Simulation summary

We ran transition-state theory on ωB97M-V//r2SCAN+rVV10 on the reaction O-H* + SiH4 → O-SiH3* + H2 on amorphous Al2O3 surface with an OH density of 7.2 nm⁻² (lateral cell area 1.11 nm², under 10 Pa of gas) (remark: r2SCAN+rVV10 missed its lab check on sticking probabilities; a higher saddle may lie on the way; an unconfirmed saddle; an upper limit; from a constrained structure, not a true saddle; one patch of a glass that a learned potential made; other bonds change too; the slab has a lower form) and found that its log kb (base 10, backward reaction, s⁻¹) at 250 °C is -1.4 and its log10 of the reactive sticking probability at 250 °C is -8.4.